Simulation summary

Compound & Symmetry & Theory & Remark & Bulk modulus B_0 [GPa] \\
\hline
Co2FeAl & P4/mmm, tetragonal & DFT (PBEsol) & - & 205 \\
In4AlAs5 & Imm2, orthorhombic & DFT (PBEsol) & - & 58 \\
Ti2Nb2N3 & I4/mmm & DFT (PBEsol) & - & 276 \\
MgCoO2 & P4/mmm, tetragonal & DFT (PBEsol) & not the ground state & 165 \\
IrRh2Te3S6 & C2/m, monoclinic & r2SCAN meta-GGA & - & 97 \\
ZrSiC2 & P63mc, hexagonal & PET-OMAD-S (machine-learned potential) & - & 158 \\
Zr2Ge & I4/mcm, tetragonal & MACE-MPA-0 (machine-learned potential) & - & 114 \\
YSAt & P21/m, monoclinic & PET-MAD-S 1.6 (machine-learned potential) & - & 15 \\
CuHg2GaTe2SeS & P1, triclinic & PET-OMat-S (machine-learned potential) & - & 45 \\
Li3Y6Al2In & Immm, orthorhombic & PET-OMat-S (machine-learned potential) & - & 47 \\
RbLi2SbBr6 & R-3, rhombohedral & PET-MAD-S 1.6 (machine-learned potential) & - & 14 \\
LaYAl2In2 & P-3m1, trigonal & r2SCAN meta-GGA & - & 66 \\